Nb2CrMn (P4/mmm), neutral Nb vacancy, 32-atom cell
functional: DFT (r2SCAN)
density of electronic states g(E) within roughly 0.4 eV on either side of the Fermi level: 0.968 states/eV per atom

tetragonal Pt$_{3}$Al (P4/mbm, tetragonal)
functional: HISS
density of electronic states g(E) within roughly 0.4 eV on either side of the Fermi level: 0.380 states/eV per atom

Ir3 O8 Ru1 (R$\bar{3}$, rhombohedral), neutral antisite Ru on the Ir sublattice, supercell size: 24 atoms
functional: DFT (PBEsol)
density of electronic states g(E) within roughly 0.4 eV on either side of the Fermi level: 0.583 states/eV per atom

rock-salt ScN (Fm-3m)
functional: WC
density of electronic states g(E) within roughly 0.4 eV on either side of the Fermi level: 0.039 states/eV per atom

Cu2 In2 Ni1 Rh1 Zr2 (P$\bar{4}$m2, tetragonal)
functional: AM05
density of electronic states g(E) within roughly 0.4 eV on either side of the Fermi level: 0.582 states/eV per atom

Ca3 Cu4 Sr1 (P3m1, trigonal), Sc substitutional on Ca (site 3 of 3), 1 of 12 replaced
functional: DFT (PBEsol)
density of electronic states g(E) within roughly 0.4 eV on either side of the Fermi level: 0.648 states/eV per atom

Al3 Hf1 Zr12 (P4/mmm, tetragonal), neutral vacancy on the Zr sublattice (site 1 of 5), supercell size: 32 atoms
functional: HSEsol
density of electronic states g(E) within roughly 0.4 eV on either side of the Fermi level: 0.821 states/eV per atom

NbMo2Se2Te4 (P3m1)
functional: HISS
density of electronic states g(E) within roughly 0.4 eV on either side of the Fermi level: 0.393 states/eV per atom

Cu5 Pd1 Zn6 (Cmmm, orthorhombic), neutral vacancy on the Cu sublattice (site 2 of 3), supercell size: 36 atoms
functional: r2SCAN+D3(BJ)
density of electronic states g(E) within roughly 0.4 eV on either side of the Fermi level: 0.277 states/eV per atom

S5 Sn3 Te3 Zr1 (P3m1, trigonal), Br substitutional on S (site 1 of 5), 1 of 15 replaced
functional: r2SCAN+D3(BJ)
density of electronic states g(E) within roughly 0.4 eV on either side of the Fermi level: 0.226 states/eV per atom

Al2 Ti3 (R$\bar{3}$m, rhombohedral), Hf substitutional on Ti (next to 7 Al and 7 Ti), 1 of 21 replaced
functional: WC
density of electronic states g(E) within roughly 0.4 eV on either side of the Fermi level: 0.926 states/eV per atom
electron spin polarization in an energy window around E$_{F}$: -0.90 %
net magnetic moment of the simulation cell (spin only): 7.365 Bohr magnetons
maximum local spin moment: 0.529 Bohr magnetons

La4 Mg1 Zn1 (P4/mmm, tetragonal), Sn substitutional on Mg, 1 of 4 replaced
functional: hybrid DFT (HSE06)
density of electronic states g(E) within roughly 0.4 eV on either side of the Fermi level: 1.039 states/eV per atom